Computed values

Within r2SCAN, an In atom (bonded to 6 O at 2.11 to 2.24 Å) in amorphous indium gallium zinc oxide with an atomic ratio of In:Ga:Zn = 4:1:1 (undefected host, quenched structure no. 1) (remark: such values missed their lab check, which had only other elements; a learned potential made the glass) is found to have an indium-115 quadrupolar coupling C_Q of 126 MHz and an electric field gradient asymmetry parameter of 0.34. Within r2SCAN with semicore states, an In atom (bonded to 5 O at 2.07 to 2.29 Å) in low-density amorphous structure of InGaZnO4 at 5.24 grams per cubic centimetre (undefected host, quenched structure no. 5) (remark: such values missed their lab check, which had only other elements; a learned potential made the glass) is found to have an indium-115 quadrupolar coupling C_Q of -184 MHz. Within HSE06 on r2SCAN geometries, an In atom (bonded to 5 O at 2.10 to 2.20 Å) in amorphous indium gallium zinc oxide with an atomic ratio of In:Ga:Zn = 3:1:1 (undefected host, quenched structure no. 2) (remark: such values missed their lab check, which had only other elements; a learned potential made the glass) is found to have an indium-115 quadrupolar coupling C_Q of -225 MHz. An In atom (with a share of the trapped electrons; neighbours O at 2.11, 2.12 and 2.21 Å; nearest metal Zn at 2.66 Å; 4.05 Å from the defect) at interstitial H (charge -1; as a hydroxyl; nearest metals Zn at 2.5 Å, Zn at 2.6 Å, In at 2.6 Å, In at 2.8 Å and Ga at 2.8 Å) in amorphous indium gallium zinc oxide with an atomic ratio of In:Ga:Zn = 2:1:1 was studied in r2SCAN (remark: such values missed their lab check, which had only other elements; a learned potential made the glass; metals trap two of the electrons, and in HSE06 such forms are almost never as stable as charge +1; includes a lasting rearrangement of the glass; the sign means little, as η is near 1), where its indium-115 quadrupolar coupling C_Q equals 317 MHz and its electric field gradient asymmetry parameter equals 0.90. An In atom (bonded to 6 O; 3.94 Å from the defect) at interstitial H (charge +1; as a hydroxyl; nearest metals Ga at 2.3 Å, In at 2.6 Å, In at 2.8 Å, In at 3.0 Å and In at 3.0 Å) in amorphous In-Ga oxide (In:Ga = 3:1) was studied in r2SCAN (remark: such values missed their lab check, which had only other elements; a learned potential made the glass), where its indium-115 quadrupolar coupling C_Q equals 158 MHz and its electric field gradient asymmetry parameter equals 0.70. An In atom (bonded to 5 O; to 4 O without the defect; 3.98 Å from the defect) at an O vacancy (charge +2; the missing O was bonded to 1 Ga and 3 Zn; nearest metals Ga at 1.8 Å, Zn at 2.0 Å, Zn at 2.2 Å, Zn at 2.7 Å and In at 3.6 Å) in amorphous indium gallium zinc oxide with an atomic ratio of In:Ga:Zn = 2:1:2 was studied in r2SCAN (remark: such values missed their lab check, which had only other elements; a learned potential made the glass), where its indium-115 quadrupolar coupling C_Q equals -268 MHz and its electric field gradient asymmetry parameter equals 0.35. An In atom (bonded to 5 O; 2.77 Å from the defect) at interstitial H (charge +1; as a hydroxyl; nearest metals Zn at 2.6 Å, In at 2.6 Å, In at 2.8 Å, Zn at 2.8 Å and Ga at 3.0 Å) in amorphous indium gallium zinc oxide with an atomic ratio of In:Ga:Zn = 1:1:2 was studied in r2SCAN (remark: such values missed their lab check, which had only other elements; a learned potential made the glass), where its indium-115 quadrupolar coupling C_Q equals 138 MHz and its electric field gradient asymmetry parameter equals 0.12. Within r2SCAN, an In atom (bonded to 6 O at 2.05 to 2.43 Å) in amorphous In-Ga-Zn oxide (In:Ga:Zn = 10:1:1) (defect-free, quenched sample 4) (remark: such values missed their lab check, which had only other elements; a learned potential made the glass) is found to have an indium-115 quadrupolar coupling C_Q of -338 MHz and an electric field gradient asymmetry parameter of 0.41. Within r2SCAN, an In atom (bonded to 6 O; 3.40 Å from the defect) at an O vacancy holding two H (charge 0; as two H on metals; the missing O was bonded to 4 In; nearest metals In at 1.8 Å, In at 2.4 Å, In at 2.5 Å, In at 3.1 Å and In at 3.7 Å) in amorphous In2O3 (remark: such values missed their lab check, which had only other elements; a learned potential made the glass; the sign means little, as η is near 1) is found to have an indium-115 quadrupolar coupling C_Q of 89 MHz and an electric field gradient asymmetry parameter of 0.93. Within LAK on r2SCAN geometries, an In atom (bonded to 5 O; 2.68 Å from the defect) at an O vacancy (charge +2; the missing O was bonded to 2 In, 1 Ga and 1 Zn; nearest metals Zn at 1.8 Å, Ga at 2.5 Å, In at 2.6 Å, In at 2.7 Å and Zn at 3.5 Å) in amorphous indium gallium zinc oxide with an atomic ratio of In:Ga:Zn = 4:2:3 (remark: such values missed their lab check, which had only other elements; a learned potential made the glass; the structure isn't a minimum in HSE06) is found to have an indium-115 quadrupolar coupling C_Q of 333 MHz.